At the r²SCAN level, monoclinic Ca6S5Se (C2/m) (remark: doubtful) shows a m_e* of 0.42 mₑ.
According to HSE, orthorhombic zirconium tin oxide ZrSn3O8 (Pmmm) has a calculated E_g^dir of 3.375 eV.
At the GGA-PBEsol level, monoclinic Ti4BO (P2/m) shows a near-Fermi-level density of states (DOS, window half-width ≈ 0.2 eV) of 0.847 states/eV per atom.
At the SevenNet-l3i5 (machine-learned potential) level, tetragonal intermetallic BaCdCu2Zn (I-4m2) shows an enthalpy of formation of -0.08 eV atom⁻¹.
According to optB86b-vdW, tetragonal intermetallic MgZn3Zr4Rh4 (I4mm) (uniaxial strain ε = -0.8% along [001]) has a calculated energy gap of 0.00 eV.
According to r2SCAN+D3(BJ), ScHBr2 (P63/mmc) (remark: without LO-TO splitting) has a highest Γ-point phonon frequency of 1074 cm⁻¹.
According to GGA-PBEsol, tetragonal titanium zinc silicide TiZn2Si (P4/mmm) (under biaxial strain of -2% in the (001) plane) has a near-Fermi-level density of states (DOS, window half-width ≈ 0.2 eV) of 0.332 states/eV per atom, an average electron speed at the Fermi level of 5.889 10⁵ m/s, a strain energy per atom of 10.51 meV per atom and a mean in-plane normal stress in the tension-positive convention of -6.097 GPa.
At the GGA-PBEsol level, Y2ZnGeO6 (R3) shows an enthalpy of formation of -2.62 eV atom⁻¹.